Ga<sub>2</sub>AsP(100) [zincblende (110)] grown on CuInSe<sub>2</sub>(110) was studied in r2SCAN+rVV10 with HSE06 band edges, where its VBO (Ga<sub>2</sub>AsP relative to CuInSe<sub>2</sub>) equals 0.0466 eV and its CBO (Ga<sub>2</sub>AsP relative to CuInSe<sub>2</sub>) equals 1.06 eV.
AcOBr(001) grown on CuAlTe<sub>2</sub>(001) was studied in r2SCAN+rVV10 with HSE06 band edges, where its VBO (AcOBr relative to CuAlTe<sub>2</sub>) equals -1.43 eV and its CBO (AcOBr relative to CuAlTe<sub>2</sub>) equals 1.65 eV.
cubic CdS(110) grown on LiC(112) was studied in r2SCAN+rVV10 with HSE06 band edges, where its VBO (CdS relative to LiC) equals 1.25 eV and its CBO (CdS relative to LiC) equals -1.28 eV.
Within r2SCAN+rVV10 with HSE06 band edges, F-43m CdSe(110) on Ia-3 Gd2O3(110) (remark: 4f levels left out) is found to have a VBO (CdSe relative to Gd<sub>2</sub>O<sub>3</sub>) of 1.73 eV and a CBO (CdSe relative to Gd<sub>2</sub>O<sub>3</sub>) of -2.27 eV.
Pm-3m CsCl(110) on Pm-3m BaSnO3(110) was studied in r2SCAN+rVV10 with HSE06 band edges, where its VBO (CsCl relative to BaSnO<sub>3</sub>) equals -0.657 eV and its CBO (CsCl relative to BaSnO<sub>3</sub>) equals 3.35 eV.
Within r2SCAN+rVV10 with HSE06 band edges, BaPdS<sub>2</sub>(010) grown on CuInSe<sub>2</sub>(101), fit 2 is found to have a VBO (BaPdS<sub>2</sub> relative to CuInSe<sub>2</sub>) of -0.196 eV and a CBO (BaPdS<sub>2</sub> relative to CuInSe<sub>2</sub>) of 0.265 eV.
Within r2SCAN+rVV10 with HSE06 band edges, Th<sub>3</sub>Sb<sub>4</sub>(110) grown on SnO<sub>2</sub>(100) is found to have a VBO (Th<sub>3</sub>Sb<sub>4</sub> relative to SnO<sub>2</sub>) of 3.23 eV and a CBO (Th<sub>3</sub>Sb<sub>4</sub> relative to SnO<sub>2</sub>) of 0.515 eV.
Within r2SCAN+rVV10 with HSE06 band edges, hexagonal BN(0001) grown on Ag<sub>2</sub>MoO<sub>4</sub>(110) is found to have a VBO (BN relative to Ag<sub>2</sub>MoO<sub>4</sub>) of -0.553 eV and a CBO (BN relative to Ag<sub>2</sub>MoO<sub>4</sub>) of 1.47 eV.
Within r2SCAN+rVV10 with HSE06 band edges, hexagonal MoS<sub>2</sub>(0001) grown on SrTiO<sub>3</sub>(100), fit 2 is found to have a VBO (MoS<sub>2</sub> relative to SrTiO<sub>3</sub>) of 1.34 eV and a CBO (MoS<sub>2</sub> relative to SrTiO<sub>3</sub>) of -0.548 eV.
P3121 Te(10-10) on Fm-3m Ar(100) was studied in r2SCAN+rVV10 with HSE06 band edges, where its VBO (Te relative to Ar) equals 6.25 eV and its CBO (Te relative to Ar) equals -3.75 eV.
CaO(100) grown on YPtSb(110), fit 2 was studied in r2SCAN+rVV10 with HSE06 band edges, where its VBO (CaO relative to YPtSb) equals -3.66 eV and its CBO (CaO relative to YPtSb) equals 1.01 eV.
NdAlO<sub>3</sub>(11-20) grown on CuGaS<sub>2</sub>(110) was studied in r2SCAN+rVV10 with HSE06 band edges (remark: 4f levels left out), where its VBO (NdAlO<sub>3</sub> relative to CuGaS<sub>2</sub>) equals -3.00 eV and its CBO (NdAlO<sub>3</sub> relative to CuGaS<sub>2</sub>) equals 0.496 eV.
Within r2SCAN+rVV10 with HSE06 band edges, CoO(100) grown on InP(100) is found to have a VBO (CoO relative to InP) of -0.538 eV and a CBO (CoO relative to InP) of 1.69 eV.
Within r2SCAN+rVV10 with HSE06 band edges, MgSe(100) grown on WSe<sub>2</sub>(0001) is found to have a VBO (MgSe relative to WSe<sub>2</sub>) of -0.395 eV and a CBO (MgSe relative to WSe<sub>2</sub>) of 0.726 eV.
AgCl(111) grown on SrUO<sub>4</sub>(01-12) was studied in r2SCAN+rVV10 with HSE06 band edges, where its VBO (AgCl relative to SrUO<sub>4</sub>) equals 1.28 eV and its CBO (AgCl relative to SrUO<sub>4</sub>) equals 0.278 eV.
Within r2SCAN+rVV10 with HSE06 band edges, BaTe(100) grown on MgTe<sub>2</sub>(100) is found to have a VBO (BaTe relative to MgTe<sub>2</sub>) of -0.133 eV and a CBO (BaTe relative to MgTe<sub>2</sub>) of 0.169 eV.
Within r2SCAN+rVV10 with HSE06 band edges, R-3c GaBO3(10-11) on R-3c Al2O3(01-12) is found to have a VBO (GaBO<sub>3</sub> relative to Al<sub>2</sub>O<sub>3</sub>) of -0.114 eV and a CBO (GaBO<sub>3</sub> relative to Al<sub>2</sub>O<sub>3</sub>) of -2.00 eV.
WSe<sub>2</sub>(0001) grown on Ba<sub>2</sub>BiSbO<sub>6</sub>(11-20) was studied in r2SCAN+rVV10 with HSE06 band edges, where its VBO (WSe<sub>2</sub> relative to Ba<sub>2</sub>BiSbO<sub>6</sub>) equals 0.634 eV and its CBO (WSe<sub>2</sub> relative to Ba<sub>2</sub>BiSbO<sub>6</sub>) equals -0.652 eV.
ZrSiO<sub>4</sub>(110) grown on SiO<sub>2</sub>(101) (P4<sub>1</sub>2<sub>1</sub>2) was studied in r2SCAN+rVV10 with HSE06 band edges, where its VBO (ZrSiO<sub>4</sub> relative to SiO<sub>2</sub>) equals 0.0442 eV and its CBO (ZrSiO<sub>4</sub> relative to SiO<sub>2</sub>) equals -1.02 eV.
Within r2SCAN+rVV10 with HSE06 band edges, Pnma SrCaSi(100) on Pna21 BeSiN2(010) is found to have a VBO (SrCaSi relative to BeSiN<sub>2</sub>) of 2.87 eV and a CBO (SrCaSi relative to BeSiN<sub>2</sub>) of -2.79 eV.
Within r2SCAN+rVV10 with HSE06 band edges, cubic ZrO<sub>2</sub>(110) grown on Ag<sub>3</sub>PO<sub>4</sub>(110) is found to have a VBO (ZrO<sub>2</sub> relative to Ag<sub>3</sub>PO<sub>4</sub>) of -0.448 eV and a CBO (ZrO<sub>2</sub> relative to Ag<sub>3</sub>PO<sub>4</sub>) of 2.78 eV.
monoclinic ZrO<sub>2</sub>(110) grown on Ba<sub>2</sub>HfS<sub>4</sub>(101) was studied in r2SCAN+rVV10 with HSE06 band edges, where its VBO (ZrO<sub>2</sub> relative to Ba<sub>2</sub>HfS<sub>4</sub>) equals -1.51 eV and its CBO (ZrO<sub>2</sub> relative to Ba<sub>2</sub>HfS<sub>4</sub>) equals 2.07 eV.
Within r2SCAN+rVV10 with HSE06 band edges, SrCu<sub>2</sub>O<sub>2</sub>(100) grown on ZnSnF<sub>6</sub>(01-12) is found to have a VBO (SrCu<sub>2</sub>O<sub>2</sub> relative to ZnSnF<sub>6</sub>) of 5.29 eV and a CBO (SrCu<sub>2</sub>O<sub>2</sub> relative to ZnSnF<sub>6</sub>) of 2.06 eV.
R-3m GeSb2Te4(0001) on F-43m BN(110) was studied in r2SCAN+rVV10 with HSE06 band edges, where its VBO (GeSb<sub>2</sub>Te<sub>4</sub> relative to BN) equals 3.32 eV and its CBO (GeSb<sub>2</sub>Te<sub>4</sub> relative to BN) equals -2.25 eV.